1. tetragonal Ca₂YIn (space group P4mm, tetragonal): r²SCAN magnetisation 0.016 T, spin polarisation at Fermi level 4 %
2. FeNi5Pt2 (space group Pbam): r²SCAN magnetisation 0.95 T, spin polarisation at Fermi level -57 %
3. orthorhombic HfZrCu₃ (space group Cmcm, orthorhombic): r²SCAN magnetisation 0.041 T, spin polarisation at Fermi level 7 %
4. monoclinic Ga₂UCl₆ (space group P2₁/c, monoclinic): r2SCAN+U magnetisation 0.083 T